{"formula": "Ti5B6", "sg": "Cmmm", "xc": "r²SCAN", "ρ [g cm⁻³]": 4.59, "energy relative to the most stable decomposition products [meV atom⁻¹]": 3, "cohesive energy per atom [eV per atom]": 6.46, "total density of states (TDOS) at EF [per eV per atom]": 0.36}
{"formula": "hexagonal Tb18CuAl5", "sg": "P-62m, no. 189", "xc": "r²SCAN", "ρ [g cm⁻³]": 7.97, "total density of states (TDOS) at EF [per eV per atom]": 0.945}
{"formula": "tetragonal ordered LiIn0.5Al0.5Si", "sg": "I-42d, no. 122", "xc": "r²SCAN", "electronic contribution to the dielectric constant from r2SCAN": 14.90}
{"formula": "hexagonal ordered Ba0.5Ca0.5Ag2", "sg": "P6/mmm, no. 191", "xc": "r²SCAN", "bulk elastic modulus [GPa]": 43}